Calculated properties

* tetragonal Pt4Cu2InGa [P4/mmm, tetragonal]: BEEF-vdW density of states within about 0.4 eV of the Fermi energy 0.312 states/eV per atom
* hexagonal Nb2PtAl3 [P63/mmc, hexagonal], at the lattice parameters of Nb2NiAl3: HSE06 density of states within about 0.4 eV of the Fermi energy 0.250 states/eV per atom
* tetragonal BaNb5O8 [P4/m, tetragonal]: mBEEF density of states within about 0.4 eV of the Fermi energy 0.164 states/eV per atom
* trigonal NaPb3Ta2O9 [P-3m1, trigonal]: HSE06 density of states within about 0.4 eV of the Fermi energy 0.564 states/eV per atom